{"compound": "theta-alumina", "space_group": "C2/m", "system": "nitrogen-on-oxygen substitution complexed with a vacancy on the aluminum sublattice, charge -1, spin 1/2, on the Al site with 4 O at a mean 1.77 Å and the O site with 3 Al at a mean 1.79 Å, about C1 symmetry, nucleus: O with 4 Al at 1.90 to 1.95 Å, 2.59 Å from the atom with the most spin", "method": "r²SCAN on HSE06 geometries", "remark": "this charge is never the stable one", "quadrupole coupling eQVzz/h of ¹⁷O [MHz]": 2.64, "net spin on the atom (in its Voronoi cell) [electrons]": 0.022}
{"compound": "m-hafnium oxide", "system": "indium-on-hafnium substitution complexed with a scandium-on-hafnium substitution, charge -1, spin 1/2, about C1 symmetry, nucleus: O with 2 Hf at 2.02 to 2.09 Å and 1 In at 2.10 Å, 2.67 Å from the atom with the most spin", "method": "r²SCAN on HSE06 geometries", "remark": "a lower, rearranged state exists", "quadrupole coupling eQVzz/h of ¹⁷O [MHz]": -2.13, "net spin on the atom (in its Voronoi cell) [electrons]": 0.032}
{"compound": "argutite (germanium dioxide)", "system": "arsenic-on-germanium substitution complexed with a nitrogen-on-oxygen substitution, charge +1, spin 1/2, about Cs symmetry, nucleus: O with 1 As at 1.86 Å and 2 Ge at 1.93 Å, 2.63 Å from the atom with the most spin, mean of 2 alike", "method": "r²SCAN on HSE06 geometries", "quadrupole coupling eQVzz/h of ¹⁷O [MHz]": 8.30, "net spin on the atom (in its Voronoi cell) [electrons]": 0.026}
{"compound": "α-quartz silica", "system": "aluminum-on-silicon substitution complexed with lithium at an interstitial site, charge -1, spin 1/2, about C1 symmetry, nucleus: O with 2 Si at 1.66 to 1.73 Å and 1 Li at 1.83 Å, 1.73 Å from the atom with the most spin", "method": "PBEsol on HSE06 geometries", "remark": "this charge is never the stable one; the sign means little, as η is near 1", "quadrupole coupling eQVzz/h of ¹⁷O [MHz]": 2.97}
{"compound": "hafnium silicate", "space_group": "I4₁/amd", "system": "aluminum-on-silicon substitution complexed with a titanium-on-hafnium substitution, charge 0, spin 1/2, about Cs symmetry, nucleus: O with 1 Si at 1.63 Å, 1 Hf at 2.10 Å and 1 Ti at 2.26 Å, 2.7 Å from the atom with the most spin, mean of 2 alike", "method": "r²SCAN on HSE06 geometries", "quadrupole coupling eQVzz/h of ¹⁷O [MHz]": 2.60, "net spin on the atom (in its Voronoi cell) [electrons]": 0.035}
{"compound": "ordered Hf₀.₅Zr₀.₅O₂", "space_group": "Pc", "system": "lanthanum-on-hafnium substitution complexed with a vacancy on the oxygen sublattice, polar orthorhombic phase, Hf and Zr in alternate (001) planes, charge 0, spin 1/2, on the O site with 2 Hf and 1 Zr at a mean 2.11 Å, about C1 symmetry, nucleus: O with 1 Hf at 2.10 Å, 2 Zr at 2.13 to 2.26 Å and 1 La at 2.49 Å, 5.95 Å from the atom with the most spin", "method": "r²SCAN on HSE06 geometries", "remark": "the sign means little, as η is near 1", "quadrupole coupling eQVzz/h of ¹⁷O [MHz]": -1.37}
{"compound": "baddeleyite (zirconia)", "system": "osmium-on-zirconium substitution, charge -3, spin 1/2, about C1 symmetry, nucleus: O with 1 Os at 1.97 Å and 2 Zr at 2.00 to 2.12 Å, 1.97 Å from the atom with the most spin", "method": "r²SCAN on HSE06 geometries", "remark": "this charge is never the stable one", "quadrupole coupling eQVzz/h of ¹⁷O [MHz]": -2.20, "net spin on the atom (in its Voronoi cell) [electrons]": 0.076}
{"compound": "cubic Y2O3", "space_group": "Ia-3", "system": "Ge on Y's site next to Zr on Y's site, charge +1, spin 1/2, on the Y site with 6 O at a mean 2.28 Å and the Y site with 6 O at a mean 2.28 Å, about C1 symmetry, nucleus: O with 3 Y at 2.23 to 2.26 Å and 1 Ge at 2.46 Å, 2.46 Å from the atom with the most spin", "method": "r²SCAN on HSE06 geometries", "remark": "this charge is never the stable one", "quadrupole coupling eQVzz/h of ¹⁷O [MHz]": -1.58, "net spin on the atom (in its Voronoi cell) [electrons]": 0.099}
{"compound": "magnesium oxide", "system": "boron-on-magnesium substitution complexed with hydrogen at an interstitial site, charge +1, spin 1/2, about Cs symmetry, nucleus: O with 1 B at 1.51 Å and 5 Mg at 2.10 to 2.38 Å, 1.51 Å from the atom with the most spin, mean of 2 alike", "method": "r²SCAN on HSE06 geometries", "remark": "this charge is never the stable one", "quadrupole coupling eQVzz/h of ¹⁷O [MHz]": -4.33, "net spin on the atom (in its Voronoi cell) [electrons]": 0.055}
{"compound": "zircon-type ZrSiO₄", "system": "yttrium-on-zirconium substitution complexed with an yttrium-on-zirconium substitution, charge -1, spin 1/2, about Cs symmetry, nucleus: O with 1 Si at 1.60 Å and 2 Zr at 2.15 to 2.30 Å, 2.65 Å from the atom with the most spin, mean of 2 alike", "method": "HSE", "remark": "the sign means little, as η is near 1", "quadrupole coupling eQVzz/h of ¹⁷O [MHz]": 2.41, "field-gradient asymmetry η": 1}